Computed values

According to DFT (LDA), tetragonal Cu2Hg2N (space group P4/mmm, #123) (remark: doubtful: it relaxed to a cell whose proportions differ from the given one's by over 8%) has an atomic volume of 15.5 Å3/atom.